Simulation summary

reaction Ti(N(CH3)2)2Cl* + Al(CH3)2Cl2* → Ti(N(CH3)2)2(CH3)Cl* + Al(CH3)Cl2* on Al-terminated γ-TiAl(110) by r²SCAN+rVV10//rev-vdW-DF2 (remark: this method puts whole depositions too far uphill; the slab's lower magnetic state isn't used) => reaction energy for separately adsorbed reactants and products -0.34 eV
AsGa (F$\bar{4}$3m), constant hydrostatic P = 4 GPa, tension ∥ [100], other σ$_{ij}$ relaxed, σ and ε referenced to the state under P alone by r²SCAN (remark: on a k-mesh that may miss the band edges) => calculated E$_{gap}$ (tensile strain = 12.5%) 0.30 eV, calculated E$_{gap}$ (tensile strain = 15%) 0.00 eV, calculated E$_{gap}$ (tensile strain = 17.5%) 0.00 eV, calculated E$_{gap}$ (tensile strain = 20%) 0.00 eV, calculated E$_{gap}$ (tensile strain = 22.5%) 0.00 eV, calculated E$_{gap}$ (tensile strain = 25%) 0.00 eV
Mg in place of one Mo atom 2.3 Å below the stepped Mo(321) surface by r²SCAN+rVV10 on rescaled rev-vdW-DF2 geometries (remark: the same calculation in rev-vdW-DF2 missed its lab check on pure metals) => E$_{f}$(Mg_Mo) with respect to solid Mg and Mo 0.95 eV, segregation energy relative to the equivalent site 4.0 Å below the surface (negative if this site is favored) 0.10 eV
Al$_{2}$O$_{3}$ (amorphous, 7.2 surface OH per nm²), Si atom (bonded to 4 I, and to O of the surface) of intact adsorbed SiI4, adsorbed at a surface density of 0.90 × 10¹⁴ per cm² by HSE06 ΔSCF on r²SCAN+rVV10 geometries (remark: its lab check passed, but had no case like this; one small patch, and a learned potential made the glass; the surface is metastable, as it has a lower form; at best metastable, as a reacted form is lower) => Si 2p3/2 binding energy (referenced to the vacuum level of the adsorbate-free surface, calibrated to one measured line) 107.25 eV
rutile TiO$_{2}$ with 2 Ti replaced by P and 2 O by N in a supercell of 8 formula units, stress-free C2 cell, most stable atomic arrangement found, axes from the ideal rutile unit cell (a ≤ b) by PBEsol (remark: the same calculation in r2SCAN+rVV10 missed its lab check; the rutile cell is partly reconstructed; undoped rutile TiO2 comes out much too soft) => frequency of the soft mode polarized along a 320 cm⁻¹, b-axis soft-mode frequency 320 cm⁻¹, polar soft-mode frequency ω$_{SM}$ along c 122 cm⁻¹, fraction of the a-axis ionic permittivity due to the soft mode 0.21, relative contribution of the soft mode to the lattice dielectric constant along b 0.21, relative contribution of the soft mode to the lattice dielectric constant along c 0.21
the reaction CH3C(CH2)N* + O* → CH3C(CH)N* + OH* on Ni(111) by harmonic transition-state theory on RPBE//rev-vdW-DF2 => 200 °C forward rate constant per site at unit coverages, log10(k/s⁻¹) 0.6, 300 °C forward rate constant per site at unit coverages, log10(k/s⁻¹) 2.8, 400 °C forward rate constant per site at unit coverages, log10(k/s⁻¹) 4.4, log10 of the reverse rate coefficient in s⁻¹ per surface site at 300 °C, for unit coverages of the reacting species 4.5
a-InGaZnO$_{4}$ (cooling rate 270 K/ps), Zn atom (neighbours O at 1.96, 2.03, 2.05 and 2.07 Å; H at 1.74 Å; nearest metal Zn at 2.74 Å; 1.74 Å from the defect) at interstitial H (charge 0; as H on metal; nearest metals Zn at 1.7 Å, In at 2.1 Å, Ga at 2.7 Å, Zn at 2.8 Å and Ga at 3.0 Å) by HSE06 on r²SCAN geometries (remark: a learned potential made the glass; the structure isn't a minimum in HSE06; this form is never the stable one in HSE06) => s-like net spin within the atom's PAW radius -0.005 electrons, p-orbital spin population in the atom's PAW sphere 0.004 electrons, on-site d spin population (PAW sphere) 0.055 electrons
gaseous CuCl(PF3), name: chloro(trifluorophosphine)copper by PBE0-D3(BJ)//ωB97X-D3(BJ) (remark: not checked against measurements) => vertical ionization energy 9.98 eV, EA_v 0.30 eV, electron affinity (adiabatic) 1.09 eV, vertical detachment energy of the anion 3.77 eV
clean Ru(0001), (1,3-cyclohexadiene)(p-cymene)ruthenium adsorbed, in-plane cell area 1.01 nm² by rev-vdW-DF2//r²SCAN+rVV10 (remark: this method missed its lab check on desorption; crowded by its periodic images; the adsorbed molecule has a nearly broken bond) => molecular adsorption energy, E(surface + molecule) − E(surface) − E(molecule) -2.74 eV
the gas-phase reaction HfCl4 + Si(OH)(OSiH3)3 → Hf(OH)Cl3 + SiCl(OSiH3)3, second reactant: a molecular model of a lone silanol; surface modeled: silica by PW6B95-D3(BJ)//ωB97X-D3(BJ) (remark: not checked against measurements; the saddle lies below the separated products; another of the model's groups binds in the highest saddle, which may lie too low) => ΔH‡ (298 K, singlet path, vs. separated reactants) -1.8 kJ mol⁻¹
gas-phase reaction PCl2(hmds) → PCl2 + hmds, hmds: bis(trimethylsilyl)amido by CCSD(T)//PBE0-D3(BJ) (remark: not checked against measurements) => bond dissociation enthalpy at 298 K 360.3 kJ mol⁻¹
Ir (Fm-3m), Y on Ir's site at the coherent twin boundary on (111) by RPBE on r²SCAN geometries (remark: not checked against measurements; the reference site may not be converged) => segregation energy at the site closest to the fault plane (negative = bound) -0.108 eV, E$_{seg}$ at the most stable site near the fault, negative for binding -0.168 eV